Simulation summary

Crystal & Space group & System & Theory & Remark & Result \\
\hline
NaPaO3 & R3c & - & r²SCAN & - & electronic dielectric constant 4.15 \\
KBr3 & R-3m & - & HSE06 & - & calculated energy band gap 2.94 eV \\
SrCu & Cmcm & wavelength: 555, thickness: 10 & GGA-PBEsol & - & minimum ħω_p over polarizations 3.53 eV; principal plasma energy ratio ħω_p,mid/ħω_p,max 0.81; reflectance R at λ = 555 nm 62 %; negative of the ratio of the real to the imaginary part of the permittivity at 555 nm 1.01; CIE L* 83; redness (a*) 0.00 \\
Bi3TeBr & R3m & - & rev-vdW-DF2 & - & mean atomic volume 35.7 Å³/atom \\
Pb2OBr2 & Ibam & - & r2SCAN+rVV10 & - & mean atomic volume 27.5 Å³/atom \\
BaNbO2N & Pmc21 & - & r²SCAN & - & enthalpy of formation -2.55 eV per atom \\
Rb2S3 & Cmc21 & - & r2SCAN+rVV10 & - & pressure coefficient of the mean refractive index 50.26 10⁻³ per GPa; max. stress optical coefficient (SOC) 28.37 per TPa; max. AOFM for longitudinal acoustic waves 72 10⁻¹⁵ s³/kg; maximum n⁷p²/(ρv) for Brillouin scattering 1280.1 10⁻⁹ m² s/kg \\
Li2CuBr2Cl & Cmc21 & - & HSE06 & - & calculated smallest direct band-gap energy Eg,dir 3.45 eV \\
LaSbO2Se & I4mm & - & HSE06 & - & calculated smallest direct band-gap energy Eg,dir 2.16 eV \\
Hg4BClF3 & P1 & - & r2SCAN+rVV10, for the best-conducting or the mean polarisation & - & lowest plasmon energy (best-conducting or mean polarization) 4.77 eV \\
scheelite-type SrZnF4 & - & - & r²SCAN & - & enthalpy of formation -3.40 eV per atom \\
Ba6ZnSn3Nb2O18 & I4/mmm & - & r²SCAN & - & mean atomic volume 14.0 Å³/atom \\
Si2P4O3F2 & C2 & - & HSE06 & - & calculated energy band gap 1.67 eV \\
BaCdS2 & Pnma & - & r²SCAN & - & mass per unit volume 4.77 g/cm^3; decomposition energy (negative if stable) 17 meV/atom; E_coh 3.87 eV per atom \\
Sr2GeSe4 & Ama2 & temperature: 300 & r²SCAN & - & 4-phonon to total scattering rate ratio for heat-carrying modes (phonon BTE, r2SCAN, 300 K) 20 %; r2SCAN BTE mean free path Λ50 at 50% thermal conductivity accumulation at 300 K 3.3 nm \\
Sc2Cu & I4/mcm & - & r²SCAN & - & mass per unit volume 4.23 g/cm^3; decomposition energy (negative if stable) 86 meV/atom; E_coh 4.10 eV per atom; DOS(EF) 0.81 per eV per atom \\
NiGeS & R3 & - & r²SCAN & - & low-frequency dielectric constant 34.8 \\
Hf2TiSb & I-4 & - & r2SCAN, from the Fermi surface & - & mean plasma frequency 1.35 eV \\
BaHg2 & P6/mmm & - & r²SCAN & - & lowest principal resistivity ρ_min at 300 K (phonon scattering only) 47.91 μΩ-cm; resistivity anisotropy ρ_max/ρ_min 1.00; electrical resistivity due to phonon scattering at 77 K, calculated with Ziman's formula and the r2SCAN functional 11.48 μΩ-cm; r2SCAN phonon-limited TCR at 300 K 0.34 % per K; electron transport lifetime τtr at 300 K (Drude model, r2SCAN) 5.9 fs; unscreened plasma frequency ωp from the r²SCAN functional 4.15 eV \\
Ti2Rh & I4/mmm & - & r2SCAN+rVV10 & - & enthalpy of formation -0.67 eV per atom \\
CaI2 & P-3m1 & - & r2SCAN+rVV10, averaged at 300 K & - & average effective mass of holes 0.90 m₀ \\
TiTaS4 & P2/m & - & r²SCAN & - & CIELAB a* − b* -21 \\
SiH2I2 & Fmm2 & - & r2SCAN+rVV10 & - & main component Vzz of the iodine EFG tensor 71.05 10²¹ V/m²; ηQ(I) 0.13; highest ¹²⁷I nuclear quadrupole resonance (NQR) frequency 353.3 MHz \\
TiSe3 & Cmcm & temperature: 600 & a constant relaxation time in r2SCAN with spin-orbit coupling & - & intrinsic (undoped) thermoelectric power at 600 K -116 μV/K \\
BiHF6 & P-1 & - & r2SCAN+rVV10 & - & mean atomic volume 12.7 Å³/atom \\
Y3BCF & P-3m1 & - & r²SCAN & the magnetic order is undecided & magnetic moment 0.08 μ_B/atom \\
SrSnN2 & R-3m & - & HSE06, on the structure from r2SCAN+rVV10, of the electrons alone, at long wavelengths & - & HSE06 birefringence 0.210; refractive index from the HSE06 hybrid functional 2.594 \\
TiRhAs & Pnma & - & r²SCAN & - & magnetic moment 0.00 μ_B/atom \\
Ta2PdGe2 & I4/mmm & - & r²SCAN & - & mean atomic volume 17.3 Å³/atom \\
KMo2S4 & C2/m & - & r²SCAN & - & calculated energy band gap 0.00 eV \\
CaHgOCl2 & C2/m & - & r2SCAN+rVV10 & - & magnetic moment 0.00 μ_B/atom \\
NaGeBrF2 & P21/m & - & HSE06 & - & calculated smallest direct band-gap energy Eg,dir 4.11 eV \\